Computed values

Task: estimate the HSE06 result for K$_3$Tl$_2$InI$_6$ (Cm, No. 8).
Answer: ρ 4.263 g/cm3, ⟨d$_{NN}$⟩ 3.555 Å, length of lattice vector a 8.523 Å, lattice constant b 14.76 Å, cell length c 9.136 Å and conventional-cell β 108.1 degrees

Task: estimate the HSE06 result for Mg$_2$CdZnSe$_4$ (R3m, No. 160).
Answer: ρ 4.296 g/cm3, ⟨d$_{NN}$⟩ 2.547 Å, length of lattice vector a 4.197 Å, cell length c 41.22 Å and mean distance between the selenium site and the 4 closest atoms 2.573 Å